Computed values

[DFT (r2SCAN)] Tl3VO4 (thallium(I) orthovanadate) (space group P6_3): conduction-band effective mass = 0.94 m₀
[r²SCAN, from the optical spectrum] lithium copper silicide (Li9Cu5Si5) (space group I-4): intraband plasma frequency = 6.19 eV
[DFT (r2SCAN)] V5CN4 (space group R3m) (remark: the magnetic order is undecided): largest atom-resolved magnetic moment = 0.59 Bohr magnetons, saturation magnetization = 0.12 T, abs(P(EF)) = 60 %, ferromagnetic stabilization energy relative to the lowest competing magnetic order = 1 meV per magnetic atom
[DFT (r2SCAN)] BaZn2PF3 (space group P4mm): volume per atom = 17.4 A^3/atom